Calculated properties

Ca2MgSbAs (space group Cmc2_1) by PET-OMAD-S (machine-learned potential) -> formation energy -1.0 eV per atom
MgIrCuAl (space group F-43m) by PBEsol -> formation energy -0.4 eV per atom
Ta2TiNi (space group P4mm) by MACE-MPA-0 (machine-learned potential) -> formation energy -0.1 eV per atom
Hg2Zn2Se3Te (space group Pm) by LDA -> formation energy -0.4 eV per atom